First-principles data

Formula, Space group, Theory, Remark, "Energy of mixing ΔE_mix (reference states: InTe and InSe, both in space group I4/mcm) [meV per atom]"
In2TeSe, Ima2, N12, doubtful: the cell and its end members may not have kept one structure, 10.02